Computed values

HISS+SOC gives monoclinic Cu2MgSiS3Se (Cm) an electron effective mass of 0.28 m_e.
DFT (PBEsol) gives rhombohedral InZn3LuO6 (R3m) an electron effective mass of 0.19 m_e.
PBEsol+D3(BJ) gives monoclinic Sr3Ba3As2PBr3 (Cm) (remark: doubtful) an electron effective mass of 0.40 m_e.
DFT (r2SCAN) predicts that HfZr2O6 (Cm) has an electron effective mass of 1.18 m_e.
r2SCAN+SOC predicts that tetragonal Na4H3F (I4/mmm) has an electron effective mass of 0.55 m_e.
optPBE-vdW gives monoclinic ZnLi2SiSe2S2 (C2) an electron effective mass of 0.34 m_e.
DFT (r2SCAN) gives tetragonal LaSi2NbO8 (I-4m2) (remark: doubtful: two programs disagree under PBEsol) an electron effective mass of 6.19 m_e.
SOGGA11 predicts that monoclinic HgCd3S3Te (Cm) has an electron effective mass of 0.17 m_e.
DFT-LDA predicts that triclinic InAgCl3Br (P1) has an electron effective mass of 0.38 m_e.
DFT (r2SCAN) gives tetragonal ZrSr4Ba2O8 (I4/mmm) an electron effective mass of 0.57 m_e.
DFT (r2SCAN) gives La3BiO3 (C2/m) (remark: doubtful) an electron effective mass of 0.83 m_e.
DFT (r2SCAN) gives orthorhombic NbTaLi2O6 (Amm2) (remark: doubtful) an electron effective mass of 3.05 m_e.
WC predicts that GeBiF5 (C2/c) has an electron effective mass of 0.52 m_e.
DFT (r2SCAN) gives Ag2CuTaTe4 (P-42m) an electron effective mass of 1.03 m_e.
DFT (r2SCAN) predicts that triclinic I4BrCl (P1) (remark: doubtful) has an electron effective mass of 1.77 m_e.
DFT (PBEsol) gives In2TiO5 (Cmcm) an electron effective mass of 0.42 m_e.